Calculations on an Al substitutional on Ge (next to 6 Fe and 3 Ta) in FeTaGe (P-62m, #189) (11.1% Al doping) with HSEsol yield a spin polarisation in the vicinity of the Fermi level of 10.33 % and a largest on-site spin moment of 2.621 Bohr magnetons.
With HSE06, we obtain for the (110) face of CoMn₃ (Fm-3m, #225) (film thickness 6.0 Å) (remark: doubtful) a spin polarisation in the vicinity of the Fermi level of -34.01 %.
Calculations on Mn substituting for Si in Pt2Si (I4/mmm) (1 in 8) with r2SCAN+rVV10 yield a spin polarisation in the vicinity of the Fermi level of 0.29 %, a total spin moment m_s of the cell of 4.698 Bohr magnetons and a largest on-site spin moment of 4.000 Bohr magnetons.
With vdW-DF-C09, we obtain for a vanadium substitutional on Ti in Ga₄MnTi (P4/mmm, #123) (1/4 substitution) a spin polarisation in the vicinity of the Fermi level of 2.61 %, a total spin moment m_s of the cell of 0.153 Bohr magnetons and a largest on-site spin moment of 0.323 Bohr magnetons.
Calculations on NiCuPd₈Fe (Cm, #8) with r2SCAN yield a spin polarisation in the vicinity of the Fermi level of -44.65 %, a largest on-site spin moment of 3.609 Bohr magnetons and an alloy formation enthalpy from the C2/m parent compounds FePd₈Cu₂ and FePd₈Ni₂ of 1.722 meV atom⁻¹.
Calculations on TiTaV2O6 (R3) with r2SCAN yield a spin polarisation in the vicinity of the Fermi level of -23.24 % and a largest on-site spin moment of 2.157 Bohr magnetons.
With r2SCAN, we obtain for Al₆Rh₂Co₃Pt (Amm2, #38) (remark: doubtful) a spin polarisation in the vicinity of the Fermi level of 43.15 %.
Calculations on the (110) face of Ni₂CoFe₂Mn (P4mm, #99) (film thickness 5.2 Å) with HSEsol (remark: doubtful) yield a spin polarisation in the vicinity of the Fermi level of -11.33 %.
With PBEsol, we obtain for a Cr substitutional on vanadium in Ru₂VSi (P4/mmm, #123) (1/8 substitution) a spin polarisation in the vicinity of the Fermi level of 28.31 % and a largest on-site spin moment of 2.566 Bohr magnetons.
Calculations on a Mn substitutional on Ti in β-AuTi₃ (Pm-3n, #223) (1/24 substitution) with r2SCAN+rVV10 yield a spin polarisation in the vicinity of the Fermi level of -0.71 %, a total spin moment m_s of the cell of 0.991 Bohr magnetons and a largest on-site spin moment of 3.346 Bohr magnetons.
Calculations on a Cr substitutional on W (site 2 of 2) in SnW₂NbS₈ (P3m1, #156) (1/6 substitution) with rVV10 yield a spin polarisation in the vicinity of the Fermi level of -3.21 % and a largest on-site spin moment of 0.414 Bohr magnetons.
With r2SCAN, we obtain for a vanadium substitutional on Fe (site 1 of 2) in Fe₃O₄ (Cmcm, #63) (1/18 substitution) (remark: not the ground state; doubtful: the average over energy may be far from the value at the Fermi level itself, and can even change the other way) a spin polarisation in the vicinity of the Fermi level of -61.89 %.
With HSE06, we obtain for the (100) face of AuPd₈Fe₂ (C2/m, #12) (film thickness 13.2 Å) (remark: doubtful) a spin polarisation in the vicinity of the Fermi level of -36.26 %.
Calculations on Cu₂₃CrPd₈ (P4/mmm, #123) with r2SCAN (remark: doubtful) yield a spin polarisation in the vicinity of the Fermi level of 15.17 %.
Calculations on a Hf substitutional on Cr in CrTa₂C₃ (P-3m1, #164) (1/8 substitution) with PBEsol yield a spin polarisation in the vicinity of the Fermi level of 20.14 % and a largest on-site spin moment of 1.648 Bohr magnetons.
With r2SCAN+rVV10, we obtain for a neutral Co vacancy in CuCo₃Nb₂ (R-3m, #166) (24-atom host supercell) a spin polarisation in the vicinity of the Fermi level of 1.86 % and a largest on-site spin moment of 1.661 Bohr magnetons.